crystal & symmetry & method & remark & energy of mixing from CaTe and MgTe in the Fm-3m structure [meV/atom] \\
\hline
Ca3MgTe4 & Pm-3m & LDA & doubtful: it includes the strain energy of another functional's geometry & 27.03 \\